First-principles data

1. amorphous In2O3, nearest metal to an H on metal at interstitial H (charge -1): r2SCAN ΔSCF (remark: not checked against measurements; a learned potential made the glass; some sites aren't minima in HSE06; some sites include a lasting rearrangement of the glass; most sites probably have a lower form) 1σ spread of the In 3d core-level binding-energy shift over 28 sites where that atom is In 0.21 eV